Ho2Au2In (201) (P4/mbm) was studied in the study of adsorption in HSE06+D4 (starting from r2SCAN's structures), where its H adsorption energy (HSE06+D4) equals -0.68 eV, its N adsorption energy (HSE06+D4) equals -0.97 eV and its HSE06-D4 adsorption energy of H relative to that of N equals 0.29 eV.